DFT results

With ωB97M-V//ωB97X-D3(BJ), we obtain for the splitting of H2NCH2CH2NH2⁺ in vacuum into neutral NH2CH2CH2 and the NH2 cation (parent molecule: ethylenediamine) (remark: not checked against measurements) an E_diss at 0 K of 6.75 eV.